formula & space group & case & method & remark & surface energy γ [J/m^2] \\
\hline
AgSbSe2 & Pnma & (001)-oriented surface & r2SCAN+rVV10 & - & 0.3 \\
YMnB & Cmcm & (131)-oriented surface & DFT-r2SCAN & - & 0.9 \\
ZrSb & P213 & (201) surface & DFT-r2SCAN & - & 1.2 \\
Y2Ni2In & Cmmm & (010)-oriented surface, spin-restricted & DFT-r2SCAN & - & 1.2 \\
TiMoRe2 & Fm-3m & (221) surface & r2SCAN+rVV10 & - & 3.9 \\
Yb4Ni2C5 & Pmm2 & (120)-oriented surface & DFT-r2SCAN & - & 1.5 \\
PrZnSbO & P4/nmm & (103)-oriented surface & r2SCAN+rVV10 & may be polar & 0.9 \\
ScCoGa5 & P4/mmm & (100)-oriented surface, spin-restricted & DFT-r2SCAN & - & 1.3 \\
Ni4B3 & C2/c & (53-1)-oriented surface, spin-restricted & RPBE & - & 1.9 \\
BaCrO4 & I41/a & (101)-oriented surface, spin-restricted & DFT-r2SCAN & perhaps lowered by a distortion & 0.5 \\
LuTiTaO6 & P21/c & (11-1) surface & DFT-r2SCAN & - & 1.3 \\
LaNi2Al3 & Cmcm & (530)-oriented surface, spin-restricted & DFT-r2SCAN & - & 1.6 \\
AlB15As8P8 & C2 & (011)-oriented surface & DFT-r2SCAN & - & 1.6 \\
Na2ReBr6 & R-3 & (10-17) surface & r2SCAN+rVV10 & - & 0.2 \\
Sc3GeN2 & P63/mmc & (10-11)-oriented surface & DFT-r2SCAN & - & 1.6 \\
Ba3Sn2 & R-3 & (0001)-oriented surface & DFT-r2SCAN & - & 0.4 \\
pyrochlore Er2Ti2O7 & - & (100)-oriented surface & DFT-r2SCAN & - & 1.7 \\
CaCu2Sn2 & P4/nmm & (103)-oriented surface & DFT-r2SCAN & - & 0.8 \\
ordered Hf0.25Ti0.75 & P6/mmm & (21-30)-oriented surface & r2SCAN+rVV10 & - & 2.4 \\
Pb15TiO17 & Pmm2 & (021)-oriented surface & DFT-r2SCAN & may be polar & 0.3 \\
A15 Nb3Os & Pm-3n & (111) surface & DFT-PBEsol & - & 3.0 \\
Ni3Zn & Pm-3m & (100)-oriented surface & DFT-r2SCAN & - & 2.1 \\
Y3CoRh & P21/m & (101) surface & DFT-r2SCAN & - & 1.0 \\
In4GeS4 & Pa-3 & (210) surface & DFT-r2SCAN & - & 0.6 \\